Task: estimate the MACE-MPA-0 (machine-learned potential) result for TaPt<sub>2</sub>Si<sub>3</sub> (Pmc2<sub>1</sub>, #26).
Answer: Voigt–Reuss–Hill shear modulus 89.40 GPa, Young's modulus E in the Hill approximation 232.2 GPa, ν<sub>VRH</sub> 0.299, polycrystalline P-wave velocity 5.134 km/s, aggregate shear-wave velocity V<sub>S</sub> 2.750 km/s and Θ<sub>D</sub> (elastic) 368.0 K

Q: What does MACE-MPA-0 (machine-learned potential) give for Y3GaSe6 (Cmc21)?
A: The Voigt–Reuss–Hill shear modulus is 22.97 GPa, the Young's modulus E in the Hill approximation is 59.56 GPa, the ω<sub>max</sub>(Γ) of the simulation cell is 236.0 cm⁻¹, the ν<sub>VRH</sub> is 0.296, the polycrystalline P-wave velocity is 3.958 km/s and the aggregate shear-wave velocity V<sub>S</sub> is 2.129 km/s.

Q: What does PET-OMat-S (machine-learned potential) give for CoCu<sub>2</sub>Al (R3m, #160)?
A: The Voigt–Reuss–Hill shear modulus is 50.53 GPa, the Young's modulus E in the Hill approximation is 134.8 GPa, the single-crystal elastic constant C11 is 213.3 GPa, the single-crystal elastic constant C12 is 100.7 GPa, the single-crystal elastic constant C13 is 84.55 GPa and the single-crystal elastic constant C33 is 252.0 GPa.

Task: estimate the MACE-MPA-0+D3(BJ) (machine-learned potential) result for TlCdSbBr<sub>6</sub> (P312, #149).
Answer: Voigt–Reuss–Hill shear modulus 4.89 GPa, Young's modulus E in the Hill approximation 13.72 GPa, single-crystal elastic constant C11 40.10 GPa, single-crystal elastic constant C12 28.79 GPa, single-crystal elastic constant C13 20.96 GPa and single-crystal elastic constant C33 19.78 GPa

Task: estimate the SevenNet-l3i5 (machine-learned potential) result for ZrPtNi<sub>4</sub> (F-43m, #216).
Answer: Voigt–Reuss–Hill shear modulus 73.34 GPa, Young's modulus E in the Hill approximation 196.8 GPa, single-crystal elastic constant C11 294.0 GPa, single-crystal elastic constant C12 164.5 GPa, single-crystal elastic constant C44 79.69 GPa and ν<sub>VRH</sub> 0.342

Task: estimate the PET-MAD-S 1.6 (machine-learned potential) result for Sn<sub>2</sub>Si<sub>5</sub>C (I-4, #82).
Answer: Voigt–Reuss–Hill shear modulus 56.09 GPa, Young's modulus E in the Hill approximation 138.5 GPa, single-crystal elastic constant C11 144.0 GPa, single-crystal elastic constant C12 56.63 GPa, single-crystal elastic constant C13 60.34 GPa and single-crystal elastic constant C33 139.1 GPa

Q: What does DFT (PBEsol) give for Pb<sub>2</sub>CdSTe<sub>2</sub> (P-3m1, #164)?
A: The Voigt–Reuss–Hill shear modulus is 21.27 GPa, the Young's modulus E in the Hill approximation is 56.32 GPa, the single-crystal elastic constant C11 is 83.04 GPa, the single-crystal elastic constant C12 is 38.97 GPa and the single-crystal elastic constant C13 is 41.62 GPa.

Q: What does SevenNet-0 (machine-learned potential) give for Y<sub>2</sub>InP (R-3m, #166)?
A: The Voigt–Reuss–Hill shear modulus is 25.84 GPa, the Young's modulus E in the Hill approximation is 68.48 GPa, the single-crystal elastic constant C11 is 87.03 GPa, the single-crystal elastic constant C12 is 43.43 GPa, the single-crystal elastic constant C13 is 56.36 GPa and the single-crystal elastic constant C33 is 111.7 GPa.

Q: What does PET-MAD-S 1.6 (machine-learned potential) give for Ba<sub>2</sub>SrS<sub>3</sub> (Immm, #71)?
A: The Voigt–Reuss–Hill shear modulus is 29.64 GPa, the Young's modulus E in the Hill approximation is 73.47 GPa, the ν<sub>VRH</sub> is 0.239, the polycrystalline P-wave velocity is 4.617 km/s, the aggregate shear-wave velocity V<sub>S</sub> is 2.702 km/s and the Θ<sub>D</sub> (elastic) is 283.2 K.

Task: estimate the PET-OMat-S (machine-learned potential) result for Ta11W (Cmmm).
Answer: Voigt–Reuss–Hill shear modulus 37.95 GPa, Young's modulus E in the Hill approximation 106.8 GPa, ν<sub>VRH</sub> 0.407, polycrystalline P-wave velocity 3.809 km/s, aggregate shear-wave velocity V<sub>S</sub> 1.509 km/s and Θ<sub>D</sub> (elastic) 194.1 K

Q: What does MACE-MPA-0 (machine-learned potential) give for Ti2PdN (R-3m)?
A: The Voigt–Reuss–Hill shear modulus is 63.62 GPa, the Young's modulus E in the Hill approximation is 167.5 GPa, the single-crystal elastic constant C11 is 242.7 GPa, the single-crystal elastic constant C12 is 75.98 GPa, the single-crystal elastic constant C13 is 107.1 GPa and the single-crystal elastic constant C33 is 323.7 GPa.

Task: estimate the PET-MAD-S 1.6 (machine-learned potential) result for Ga<sub>4</sub>Al<sub>3</sub>InAs<sub>6</sub>Sb<sub>2</sub> (Cm, #8).
Answer: Voigt–Reuss–Hill shear modulus 34.76 GPa, Young's modulus E in the Hill approximation 87.50 GPa, ω<sub>max</sub>(Γ) of the simulation cell 348.6 cm⁻¹, ΔH<sub>mix</sub> relative to Ga<sub>2</sub>Al<sub>2</sub>As<sub>3</sub>Sb (Cmm2) and Ga<sub>2</sub>In<sub>2</sub>As<sub>3</sub>Sb (Cmm2) 5.843 meV atom⁻¹, ν<sub>VRH</sub> 0.259 and Vickers hardness H<sub>V</sub> from an empirical formula 5.248 GPa

Q: What does PET-MAD-S 1.6 (machine-learned potential) give for Y<sub>3</sub>ScC<sub>2</sub>Se<sub>2</sub> (P3m1, #156)?
A: The Voigt–Reuss–Hill shear modulus is 72.47 GPa, the Young's modulus E in the Hill approximation is 173.8 GPa, the single-crystal elastic constant C11 is 185.0 GPa, the single-crystal elastic constant C12 is 46.96 GPa, the single-crystal elastic constant C13 is 47.41 GPa and the single-crystal elastic constant C33 is 214.6 GPa.

Q: What does PET-MAD-S 1.6 (machine-learned potential) give for W<sub>3</sub>GeSi<sub>5</sub> (I4mm, #107)?
A: The Voigt–Reuss–Hill shear modulus is 170.5 GPa, the Young's modulus E in the Hill approximation is 396.7 GPa, the single-crystal elastic constant C11 is 366.0 GPa, the single-crystal elastic constant C12 is 112.2 GPa, the single-crystal elastic constant C13 is 87.76 GPa and the single-crystal elastic constant C33 is 467.0 GPa.

Task: estimate the PET-OMAD-S (machine-learned potential) result for Pt<sub>3</sub>SeTe<sub>5</sub> (P31m, #157).
Answer: Voigt–Reuss–Hill shear modulus 18.43 GPa, Young's modulus E in the Hill approximation 50.01 GPa, single-crystal elastic constant C11 142.1 GPa, single-crystal elastic constant C12 48.68 GPa, single-crystal elastic constant C13 46.48 GPa and single-crystal elastic constant C33 48.21 GPa

Task: estimate the EAM (force field) result for CoPt<sub>2</sub>Pd<sub>2</sub> (I4/mmm, #139).
Answer: Voigt–Reuss–Hill shear modulus 62.26 GPa, Young's modulus E in the Hill approximation 171.9 GPa, single-crystal elastic constant C11 354.3 GPa, single-crystal elastic constant C12 176.2 GPa, single-crystal elastic constant C13 213.3 GPa and single-crystal elastic constant C33 261.0 GPa